UCo2B2 (I4/mmm), (116) surface, no spin by DFT-PBEsol => work function 3.71 eV